DFT results

Crystal & Symmetry & Functional & Maximum magnitude of the atomic-sphere moment μ(Cr) [μB] & Maximum magnitude of the atomic-sphere moment μ(V) [μB] \\
\hline
CrVO$_{3}$ & P1, No. 1 & HSE & 2.44 & 1.52 \\